Simulation summary

Q: What does r2SCAN on HSE06 geometries give for Sr on Hf's site next to Ta on Hf's site in HfO2 [Pca21] (charge 0, spin 1/2, about C1 symmetry, nucleus: O with 3 Hf at 2.03 to 2.14 Å, 4.55 Å from the atom with the most spin) (remark: this charge is never the stable one; the electron may be partly the host's own)?
A: The CQ(¹⁷O) is 1.43 MHz and the N↑ − N↓ in the atom's Voronoi cell is 0.023 electrons.